First-principles data

Formula	Symmetry	Case	Functional	Remark	Result
BaPt₃Cu₂	#191	-	HSE06	-	single-crystal elastic constant C33 229.7 GPa; single-crystal elastic constant C44 54.86 GPa; Poisson's ratio νH in the Hill approximation 0.294; longitudinal sound velocity vl (polycrystalline) 4.038 km s⁻¹; speed of sound (shear waves, polycrystal) 2.180 km s⁻¹; Debye temperature from elastic constants 275.7 K
GaInAl₂N₄	#12	-	HSE06	-	calculated band gap 3.36 eV
Ga3Al3P2Sb4	Cm	-	revM11	-	calculated band gap 4.89 eV
Mn₂PdNiSb₂	#160	-	MACE-MPA-0 (machine-learned potential)	-	bulk modulus 97 GPa
RhSi₂	#225	constrained to the RhGe₂ lattice	HSEsol	-	calculated band gap 0.00 eV
Ge3Si4C3	R3m	+1.5% uniaxial strain along [11-20]	r2SCAN	-	average volume per atom 15.1 Å³ per atom
AgCu₂Cl₄	#111	-	r2SCAN-L	doubtful: the average over energy may be far from the value at the Fermi level itself, and can even change the other way	DOS near EF (about ±0.2 eV) 1.156 states/eV per atom
ScBiSe3	P-1	on the lattice of ScBiS3	r2SCAN	-	hole effective mass mh* harmonically averaged over directions 0.401 m0